At the HSEsol level, the point defect Ta$_{Mo}$ in a sheet of MoSSe (sublattice concentration 1/12) (remark: doubtful) shows an ionization energy of 5.74 eV. At the LDA level, the trigonal Si$_{3}$Ge$_{2}$Sn(11-20) surface (space group P3m1) (H-passivated thin film, t = 8.1 Å) (remark: doubtful: it includes the strain energy of another functional's geometry) shows an excess energy per unit surface area vs. the bulk and free H$_{2}$ molecules of 0.025 J/m2.